DFT-PBEsol run on AgCuAl (P3m1) finished: lattice parameter a = 2.810 Å, c = 6.408 Å, crystallographic density D_x = 7.518 g/cc, avg. NN distance r_NN = 2.604 Å, shortest bond length from Al to its first coordination sphere = 2.544 Å, maximum distance from Al to its first-shell neighbors = 2.810 Å
PBE0 run on La2Cl3Br3 (Pm), strained +5.4% in shear between [010] and [001] finished: calculated VBM–CBM gap = 5.63 eV
DFT-PBE run on In5Ga2Sb7 (R3m) finished: volume = 35.0 Å³ per atom
WC run on SnCdTeSe (C2) (remark: doubtful: it includes the strain energy of another functional's geometry) finished: formation energy = -0.33 eV atom⁻¹
DFT (LDA) run on zinc-blende boron nitride finished: ΔE relative to P63/mmc = -63.10 meV/atom
rev-vdW-DF2 run on Ge3Ga2Te6 (R3m), +3% (0001) biaxial strain finished: mean density of states in a window of roughly ±0.4 eV centred on E_F = 0.364 states/eV per atom, total energy per atom referenced to zero strain = 11.90 meV/atom, average in-plane stress (tensile positive) = 2.214 GPa
DFT-PBEsol run on Al4P3As (R3m) finished: K_0 = 83 GPa
TPSS run on C (carbon), two-dimensional crystal, under an in-plane biaxial strain of +1.2% finished: total energy per atom referenced to zero strain = 8.955 meV/atom, mean in-plane 2D stress (positive = tensile) = 4.702 N/m